Simulation summary

According to HSE06 (partly with r2SCAN force constants) + T-matrix, N on the O site in B4 zinc(II) oxide (charge state +1, 2 unpaired electrons) (remark: not checked against measurements; the defect's scattering is probably a little low; a charged defect's resonance can depend on the cell's size; leaves out scattering by the defect's spin or reorientation; from a small supercell, whose images affect the defect strongly) has a frequency of the lowest phonon-scattering resonance, sharp or broad, determined from scattering phase shifts of 1.9 THz.